{"formula": "orthorhombic Sc2Te2Se", "sg": "Imm2", "xc": "r2SCAN+rVV10", "E_form [eV per atom]": -1.56}
{"formula": "eulytite (Bi4Si3O12)", "xc": "DFT (r2SCAN)", "magnetic moment per atom [μB per atom]": 0.00}
{"formula": "monoclinic sodium protactinium tantalum oxide (Na2PaTaO6)", "sg": "P21/c", "xc": "HSEsol", "volume per atom [A^3/atom]": 12.8}
{"formula": "orthorhombic Zn4PS2Br(110)", "sg": "Pmn21", "xc": "DFT (r2SCAN)", "surface formation energy [J/m2]": 0.32}
{"formula": "Mg9In14GeS32", "sg": "R3m", "case": "(01-18) surface", "xc": "DFT (r2SCAN)", "surface formation energy [J/m2]": 0.53}
{"formula": "trigonal Sr2Ca5Zn2As2Se6", "sg": "P-3m1", "xc": "r2SCAN+rVV10", "Young's modulus E [GPa]": 90}
{"formula": "RuO2", "sg": "Pa-3", "case": "(211) surface", "xc": "DFT (r2SCAN)", "surface formation energy [J/m2]": 1.74}
{"formula": "Sr7LaCu4(CO4)(AsO4)7", "sg": "Pm", "xc": "r2SCAN+U", "highest magnetic moment on any atom [μ_B]": 0.71, "magnetization [T]": 0.00, "energy of the lowest non-ferromagnetic order relative to the ferromagnetic state [meV per magnetic atom]": -10.8}